Simulation summary

NaScSi2O6 pyroxene, hole carriers / r²SCAN + SOC / Seebeck coefficient at 600 K and a carrier concentration of 1e+18 cm⁻³ 729 μV/K / Seebeck coefficient at 600 K and a carrier concentration of 1e+19 cm⁻³ 531 μV/K / Seebeck coefficient at 600 K and a carrier concentration of 1e+20 cm⁻³ 337 μV/K / Seebeck coefficient at 600 K and a carrier concentration of 1e+21 cm⁻³ 167 μV/K
orthorhombic Mn3(BO3)2 (Pnnm, #58), temperature: 300 K / r²SCAN+U / lattice thermal conductivity along the a axis within a single 100 nm grain 3.3 W/mK / intragrain lattice thermal conductivity along b for a grain size of 100 nm 3.4 W/mK / κL along c in a single 100 nm grain 2.9 W/mK
melilite-type Sr2MnSi2O7 / r²SCAN+U / minimum Si–O interatomic distance 1.60 angstrom / minimum Mn–O interatomic distance 2.03 angstrom / minimum Sr–O interatomic distance 2.56 angstrom
orthorhombic In2SnO5 (Cmcm, #63), hole carriers / HSE06 + SOC / Seebeck coefficient at 300 K and a carrier concentration of 1e+18 cm⁻³ 685 μV/K / Seebeck coefficient at 300 K and a carrier concentration of 1e+19 cm⁻³ 487 μV/K / Seebeck coefficient at 300 K and a carrier concentration of 1e+20 cm⁻³ 291 μV/K / Seebeck coefficient at 300 K and a carrier concentration of 1e+21 cm⁻³ 112 μV/K